Calculated properties

Within r2SCAN, Ga₂Si₂O₇ in C2/m, no. 12 is found to have a magnetic moment of 0.0 μB/atom.
Within HSE06, Mn₅O₈ in C2/m, no. 12 is found to have a magnetic moment of 0.0 μB/atom.
Within r2SCAN+U, LiFeGeO₄ in C222₁, no. 20 is found to have a magnetic moment of 0.0 μB/atom.
Ni2AlZr2N5 in Amm2 was studied in r2SCAN (remark: the magnetic order is undecided), where its magnetic moment equals 0.0 μB/atom.
NiScAlS₄ in Cmc2₁, no. 36 was studied in r2SCAN+rVV10, where its magnetic moment equals 0.0 μB/atom.
Within r2SCAN+rVV10, Mn₅PtAs₂ in P4/nmm, no. 129 is found to have a magnetic moment of 0.1 μB/atom.
Ga₃CrTe₆ in R3̄m, no. 166 was studied in r2SCAN+rVV10, where its magnetic moment equals 0.3 μB/atom.
CaMnFeHfO₆ in P2₁, no. 4 was studied in r2SCAN, where its magnetic moment equals 0.0 μB/atom.
Within r2SCAN, MnRu3 in P63/mmc is found to have a magnetic moment of 0.3 μB/atom.
Within r2SCAN+U, TiRu3O6 in P-1 is found to have a magnetic moment of 0.0 μB/atom.
V₉Cr₃Ni₄ in P4̄2m, no. 111 was studied in PBEsol, where its magnetic moment equals 0.1 μB/atom.
Within r2SCAN+rVV10, ZnGeSb₂ in Pmma, no. 51 is found to have a magnetic moment of 0.0 μB/atom.
Li₂HgS₂ in I4/mmm, no. 139 was studied in r2SCANh, where its magnetic moment equals 0.0 μB/atom.
Within r2SCAN+rVV10, TeSeO in R-3m is found to have a magnetic moment of 0.0 μB/atom.
Within r2SCAN+rVV10, Be5SiP2 in I-4m2 is found to have a magnetic moment of 0.0 μB/atom.
CuMgMo₂N₃ in P3̄m1, no. 164 was studied in r2SCAN, where its magnetic moment equals 0.0 μB/atom.
ScSiF₇ in Imma, no. 74 was studied in r2SCAN+U+rVV10, where its magnetic moment equals 0.0 μB/atom.
YFeSiH in P4/nmm, no. 129 was studied in r2SCAN, where its magnetic moment equals 0.0 μB/atom.
Ti₅NbNi₄ in P4/m, no. 83 was studied in r2SCAN, where its magnetic moment equals 0.0 μB/atom.
Within r2SCAN, Nb₄VN₆ in P3̄1m, no. 162 (remark: the magnetic order is undecided) is found to have a magnetic moment of 0.1 μB/atom.
LaAlSiS₅ in P2₁/c, no. 14 was studied in r2SCAN+rVV10, where its magnetic moment equals 0.0 μB/atom.
NbNF₂ in P3̄m1, no. 164 was studied in r2SCAN+rVV10, where its magnetic moment equals 0.0 μB/atom.
Within r2SCAN, YRhZnSi in P4/nmm, no. 129 is found to have a magnetic moment of 0.0 μB/atom.
ordered AgTe₀.₅S₁.₅ in Cc, no. 9 was studied in r2SCAN+rVV10, where its magnetic moment equals 0.0 μB/atom.